DFT results

At the DFT (LDA) level, a (010)-oriented surface of TaWGe2Si2 (No. 38) (4.6 Å film) shows a workfunction of 4.76 eV.
At the DFT (LDA) level, a (100)-oriented surface of NiCu2 (No. 12) (11.4 Å film) shows a workfunction of 4.38 eV.
At the DFT (PBEsol) level, a (100)-oriented surface of InBi (No. 129) (12.2 Å film) shows a workfunction of 4.15 eV.
At the DFT (PBE) level, the (10-10) surface of RbC8 (P6/mmm) (8.5 Å film) shows a workfunction of 2.55 eV.